| Crystal | Space group | Functional | Total magnetic moment per atom [μ_B/atom] |
|---|---|---|---|
| Pd2PtAg2 | R-3m | DFT-r2SCAN | 0.14 |